Computed values

amorphous InGaZnO4, Ga atom (bonded to 4 O; 3.23 Å from the defect) at interstitial H (charge -1; as H on metal; nearest metals Zn at 1.7 Å, Ga at 1.7 Å, Zn at 2.7 Å, Ga at 3.2 Å and Ga at 3.2 Å)
functional: r2SCAN meta-GGA
remark: such values missed their lab check; a learned potential made the glass; usually not the lowest form at this charge; the sign means little, as η is near 1
⁷¹Ga quadrupolar coupling constant C_Q: 11.0 MHz
asymmetry parameter of the nuclear quadrupole interaction: 0.96